Cu(dmap) adsorbed on Al-terminated θ-CuAl2(001) precovered with 10.9 O per nm², 1.83 nm² cell, dmap: 1-dimethylamino-2-propoxide by rev-vdW-DF2 (remark: the surface itself rearranges; the layer rearranges into a lower form than its reference) → largest C-N bond length inside the adsorbate 1.49 angstrom